r2SCAN+D3(BJ)-ATM run on monoclinic ReMoNbS6 (Cm, monoclinic), two-dimensional (2D) nanosheet, 1 layer finished: hole mass (harmonic mean over directions) = 3.040 m_e
DFT-PBEsol run on orthorhombic BiScO2S (Cmcm, orthorhombic) finished: hole mass (harmonic mean over directions) = 1.039 m_e
DFT (LDA) run on rhombohedral W2Ta2O11 (R-3m, rhombohedral) (remark: doubtful) finished: hole mass (harmonic mean over directions) = 2.685 m_e
optB88-vdW run on monoclinic GaBAl6N8 (Pm, monoclinic) finished: hole mass (harmonic mean over directions) = 0.851 m_e
SCAN run on monoclinic InAlB2N4 (Cm, monoclinic) finished: hole mass (harmonic mean over directions) = 0.968 m_e
PBE+D3(BJ) run on monoclinic SnSSe (Cm, monoclinic), two-dimensional (2D) nanosheet, 1 layer finished: hole mass (harmonic mean over directions) = 0.429 m_e
DFT-PBEsol run on Si3GeCSn (P1) (remark: doubtful: the gap is so narrow that the bands may be inverted) finished: hole mass (harmonic mean over directions) = 0.242 m_e
DFT (LDA) run on triclinic SnZrZn4SiGeN8 (P1, triclinic) finished: hole mass (harmonic mean over directions) = 0.678 m_e
DFT (LDA) run on BiSb5Te9 (Cm), sheet, 1 layer finished: hole mass (harmonic mean over directions) = 0.523 m_e
DFT-r2SCAN run on trigonal Ge2Bi2Se5 (P-3m1, trigonal) finished: hole mass (harmonic mean over directions) = 0.240 m_e
PW91 run on monoclinic GaAl3In4P6As2 (Pm, monoclinic) finished: hole mass (harmonic mean over directions) = 0.154 m_e
rev-vdW-DF2 run on WSeTe (P63mc), sheet, 1 layer finished: hole mass (harmonic mean over directions) = 0.543 m_e
PW91 run on hexagonal boron nitride (BN) (P-6m2, hexagonal) (remark: doubtful) finished: hole mass (harmonic mean over directions) = 0.945 m_e
DFT (LDA) run on rhombohedral Al5P4As (R3m, rhombohedral) finished: hole mass (harmonic mean over directions) = 0.361 m_e, shear modulus (Hill average) = 45.73 GPa, Young's modulus (Hill average) = 116.6 GPa, elastic constant C11 = 156.8 GPa, elastic constant C12 = 56.44 GPa
DFT (LDA) run on rhombohedral WSSe (R3m, rhombohedral), two-dimensional (2D) nanosheet, 1 layer finished: hole mass (harmonic mean over directions) = 0.477 m_e
rev-vdW-DF2 run on cubic ZnTlY3As4 (P-43m, cubic) finished: hole mass (harmonic mean over directions) = 0.786 m_e